First-principles data

porous low-k organosilicate glass (SiCOH) with two methyl groups per three Si atoms (simulated as Si₂₇C₁₈O₄₅H₅₄), reaction Si-CH3 + CH3OH → Si-OCH3 + CH4 of one molecule with one Si-CH3 bond, unreacted molecule beside one 1.84 Å bond chosen for a low-energy saddle point, where the attacked Si has 3 O and 1 C neighbours and the leaving C has 3 H and 1 Si, its other bonds lying at 110°, 111° and 111° to this one; r2SCAN+rVV10 (remark: the glass is a bond-switching model); Si–C distance for the scissile bond (attacked to departing atom): 1.84 angstrom; Si(attacked)–O(molecule) distance: 5.10 angstrom; separation between the incoming molecule's O and the transferred H: 0.97 angstrom; d(C_leaving–H_transferred): 4.21 angstrom
Si₄₂C₁₀O₆₄ model of amorphous silicon oxycarbide containing 9 at.% carbon and no hydrogen, reaction Si-C + HBr → Si-Br + H-C of one molecule with one Si-C bond, at one 1.97 Å bond picked for a low product, with the attacked Si bonded to 3 O and 1 C, and the leaving C to 4 Si at angles of 100°, 110° and 111° to the bond, in the product; r2SCAN+rVV10 (remark: the glass is a bond-switching model); Si–C distance for the scissile bond (attacked to departing atom): 4.49 angstrom; Si(attacked)–Br(molecule) distance: 2.19 angstrom; separation between the incoming molecule's Br and the transferred H: 5.14 angstrom; d(C_leaving–H_transferred): 1.10 angstrom